{"compound": "tetragonal AlZrHf2", "space_group": "#123", "method": "DFT-PBEsol", "remark": "without LO-TO splitting", "highest zone-center phonon [cm⁻¹]": 252}